Simulation summary

* LiBiSeTe [Pmn2$_{1}$, orthorhombic]: DFT-PBEsol directionally averaged hole effective mass (harmonic mean) 0.585 m₀
* ordered SnS$_{1.75}$Se$_{0.25}$ [Cm, monoclinic], -2% strain applied along the [001] axis: PBE+D3(BJ) (remark: doubtful) directionally averaged hole effective mass (harmonic mean) 0.554 m₀
* ordered Hf$_{0.5}$Zr$_{0.5}$GeO$_{4}$ [I$\bar{4}$, tetragonal], -1% strain applied along the [110] axis: DFT-PBE (remark: doubtful) directionally averaged hole effective mass (harmonic mean) 1.473 m₀
* InGaAl2O6 [Cm], -0.5% biaxial strain in the (001) plane: DFT (LDA) directionally averaged hole effective mass (harmonic mean) 1.081 m₀, strain-induced change in total energy 0.344 meV atom⁻¹, average in-plane stress (tensile positive) -0.817 GPa
* B3AlIn2N6 [P31m]: DFT-r2SCAN directionally averaged hole effective mass (harmonic mean) 0.659 m₀
* ordered Al$_{0.25}$Ga$_{0.75}$As$_{0.25}$P$_{0.75}$ [R3m, rhombohedral]: DFT-PBE directionally averaged hole effective mass (harmonic mean) 0.203 m₀
* GeSi$_{2}$N$_{4}$ [Cc, monoclinic], -3% (001) biaxial strain, out-of-plane dimension fixed: DFT-PBEsol (remark: doubtful) directionally averaged hole effective mass (harmonic mean) 1.253 m₀
* PbAl2SnO6 [I-42m]: revPBE+D3(BJ) (remark: doubtful) directionally averaged hole effective mass (harmonic mean) 0.772 m₀
* ordered Sn$_{0.5}$Si$_{0.5}$O$_{2}$ [Cmmm, orthorhombic], applied [001]–[010] shear of +2.25%: DFT-PBEsol directionally averaged hole effective mass (harmonic mean) 1.337 m₀, strain-induced change in total energy 1.268 meV atom⁻¹, shear component of the stress tensor 1.808 GPa
* HfZr$_{2}$O$_{6}$ [Immm, orthorhombic], pressurized to 3 GPa: DFT-PBEsol (remark: doubtful) directionally averaged hole effective mass (harmonic mean) 0.702 m₀
* Al2Se3 [P-3m1], +2.4% uniaxial strain along [1-100], other dimensions held: PBE+D3(BJ) (remark: doubtful: the gap is so narrow that the bands may be inverted) directionally averaged hole effective mass (harmonic mean) 0.380 m₀
* Mg2H2GeO5 [Imm2], +3% shear strain between [010] and [001]: DFT-PBEsol (remark: doubtful) directionally averaged hole effective mass (harmonic mean) 5.927 m₀